Calculated properties

SevenNet-l3i5 (machine-learned potential) gives Cs5AuO2Te (space group P4/mmm, tetragonal) (-0.75% uniaxial strain along [001]) a total energy per atom referenced to zero strain of 0.203 meV per atom and a uniaxial stress (+ tensile, − compressive) of -0.221 GPa.
SevenNet-0 (machine-learned potential) gives bilayer nickelate La-326 (+1.2% biaxial strain in the (001) plane) a total energy per atom referenced to zero strain of 2.494 meV per atom and an average of the two in-plane principal stresses (tension taken as positive) of 2.278 GPa.